First-principles data

[PBEsol+SOC] GaRhBa (space group P4/nmm, #129): D(E) averaged from about 0.2 eV below to about 0.2 eV above EF = 0.392 states/eV per atom
[r2SCAN meta-GGA] CuPdPtHf (space group I-4m2, #119), +0.8% biaxial strain in the (001) plane: D(E) averaged from about 0.2 eV below to about 0.2 eV above EF = 0.353 states/eV per atom, average electron speed at the Fermi level = 5.750 10⁵ m/s, E_strain = 1.556 meV per atom, average in-plane stress (tensile positive) = 1.965 GPa
[DFT (PBEsol)] AlZn3 (space group C2/m, #12): D(E) averaged from about 0.2 eV below to about 0.2 eV above EF = 0.283 states/eV per atom, average electron speed at the Fermi level = 13.45 10⁵ m/s
[DFT (PBEsol)] CdCo2P2 (space group I4/mmm): D(E) averaged from about 0.2 eV below to about 0.2 eV above EF = 0.607 states/eV per atom, elastic stiffness coefficient c11 = 239.0 GPa, elastic stiffness coefficient c12 = 114.2 GPa, elastic stiffness coefficient c13 = 129.8 GPa, elastic stiffness coefficient c33 = 281.9 GPa, elastic stiffness coefficient c44 = 38.33 GPa